[r2SCAN] Fe2PdPt8 (space group C2/m): number of electrons in occupied 3d states per Fe atom = 6.4, centre of gravity of the occupied Fe 3d states with respect to the Fermi energy = -3.96 eV, number of electrons in occupied 4d states per Pd atom = 9.3, centre of gravity of the occupied Pd 4d states with respect to the Fermi energy = -2.81 eV, number of electrons in occupied 5d states per Pt atom = 9.0, centre of gravity of the occupied Pt 5d states with respect to the Fermi energy = -3.45 eV
[r2SCAN+U] monoclinic strontium iron tungstate: number of electrons in occupied 3d states per Fe atom = 6.1, band center ε_3d − E_VBM of occupied Fe states = -3.60 eV, number of electrons in occupied 5d states per W atom = 3.0, band center ε_5d − E_VBM of occupied W states = -6.04 eV, number of electrons in occupied 2p states per O atom = 5.1, band center ε_2p − E_VBM of occupied O states = -4.08 eV
[r2SCAN+rVV10] C₁₈H₁₄BrNO₂S (space group P1̄, triclinic): number of electrons in occupied 2p states per N atom = 3.6, band center ε_2p − E_VBM of occupied N states = -3.30 eV, number of electrons in occupied 3p states per S atom = 3.5, band center ε_3p − E_VBM of occupied S states = -3.55 eV, number of electrons in occupied 4p states per Br atom = 5.0, band center ε_4p − E_VBM of occupied Br states = -2.11 eV
[r2SCAN+U] Sr₆Ti₃MoO₁₄ (space group Pmm2, orthorhombic): number of electrons in occupied 3d states per Ti atom = 1.9, centre of gravity of the occupied Ti 3d states with respect to the Fermi energy = -5.13 eV, number of electrons in occupied 4d states per Mo atom = 3.8, centre of gravity of the occupied Mo 4d states with respect to the Fermi energy = -4.50 eV, number of electrons in occupied 2p states per O atom = 5.1, centre of gravity of the occupied O 2p states with respect to the Fermi energy = -4.08 eV